Calculated properties

r2SCAN+rVV10 gives the reaction O-H* + O-Hf(NEtMe)3* → (O)2Hf(NEtMe)2* + HNEtMe (later ligand exchange; following O-H* + Hf(NEtMe)4 → O-Hf(NEtMe)3* + HNEtMe; the grafted Hf is bonded to one O of the surface) on amorphous SiO2 with 4.1 OH groups per square nanometer (surface supercell of 1.45 nm²) (remark: one patch of a glass that a learned potential made) a Bader charge on the reacting O atom in the transition state of -1.55 e, a Bader charge on the reacting H atom in the transition state of 0.57 e, a Bader charge on the reacting Hf atom in the transition state of 2.46 e and a Bader charge on the reacting N atom in the transition state of -1.26 e.